With r²SCAN, we obtain for NiRh (C2, no. 5) a magnetic moment of 0.81 μB/atom. With r2SCAN+rVV10, we obtain for Cs3Ba2USe6 (C2/m, no. 12) a magnetic moment of 0.00 μB/atom. With r2SCAN+U, we obtain for SrIn2CrF8 (P-1) a magnetic moment of 0.33 μB/atom. With r²SCAN, we obtain for Rb3TlPu2O9 (P-3m1, no. 164) a magnetic moment of 0.00 μB/atom. Calculations on BaSr3Ag (Cm, no. 8) with r²SCAN yield a magnetic moment of 0.07 μB/atom. Calculations on Rb12NpO7 (R-3) with r2SCAN+rVV10 yield a magnetic moment of 0.00 μB/atom. Calculations on La2CoCu (P4/mmm, no. 123) with r²SCAN yield a magnetic moment of 0.00 μB/atom. Calculations on La3CoRh (P2_1/m, no. 11) with r²SCAN yield a magnetic moment of 0.26 μB/atom. With r²SCAN, we obtain for Rb2YNp3O12 (C2/m, no. 12) a magnetic moment of 0.00 μB/atom. With r2SCAN+rVV10, we obtain for Li2CaNpCl8 (P-1, no. 2) a magnetic moment of 0.25 μB/atom. Calculations on Zr2Co5B4 (Fmmm) with r²SCAN yield a magnetic moment of 0.00 μB/atom. With r2SCAN+U+rVV10, we obtain for KVI4 (P-1, no. 2) a magnetic moment of 0.00 μB/atom. With r²SCAN, we obtain for Co2Ni8Pt (C2/m, no. 12) a magnetic moment of 0.90 μB/atom. Calculations on Ga2VMoO6 (C2/c, no. 15) with r2SCAN+U yield a magnetic moment of 0.00 μB/atom. Calculations on LiPdGaF6 (P-31c) with r²SCAN yield a magnetic moment of 0.00 μB/atom. With r2SCAN+U, we obtain for Mg2TaVO6 (R3, no. 146) a magnetic moment of 0.00 μB/atom.